DFT results

crystal & symmetry & case & method & result \\
\hline
chalcopyrite AgInS$_{2}$ & #122 & under biaxial strain of +2.25% in the (001) plane, other dimensions fixed & HSE06 & mean NN distance 2.533 Å; d$_{min}$(S–first shell) 2.499 Å; longest S bond length in the first coordination shell 2.634 Å \\
triclinic C$_{16}$H$_{10}$ZnN$_{4}$O$_{2}$ & #2 & at a pressure of 2 GPa & vdW-DF3-opt2 & calculated smallest valence-to-conduction band gap at the same k-point 2.338 eV \\